Simulation summary

Compound	Space group	Case	experiment	Method	Remark	Calculated maximum bandgap in the neighbourhood of the Fermi energy [eV]	Calculated energy of the lowest unoccupied state relative to the highest occupied state [eV]
tetragonal zirconia	-	Mo_Zr defect, substitution level 1/8	undoped ZrO2 (tetragonal, P42/nmc): band gap = 5.8 eV	evGW0@r2SCAN	-	3.454	3.454
2H-BaNiO3	P63/mmc	Ga substituting for Ni, 1 in 6	-	WC	-	1.254	0.000
ordered AlP0.8Sb0.2	Cm, monoclinic	Ga_Al defect (site 5 of 5), substitution level 1/25	-	DD-r2SCANH	-	1.544	1.544
Ga3Al2BAs6	P1	Cd substituting for Al (site 1 of 2), 1 in 4	-	HSE06	-	0.663	0.000
ordered Sc0.5In0.5N	C2/c, monoclinic	neutral Sc_In defect, 32 atoms per supercell	-	DD-r2SCANH	-	2.742	2.742
ordered PbS0.75Se0.25	P-1, triclinic	-	-	SCAN	-	0.654	0.654
Cd1 O6 Pt3	Cmmm, orthorhombic	Ga_Cd defect, substitution level 1/4	-	PBEsol	-	0.282	0.000
Cl3 Cu3 H6 O6 Y1	P-3m1, trigonal	-	-	PBEsol	not the ground state	1.949	0.170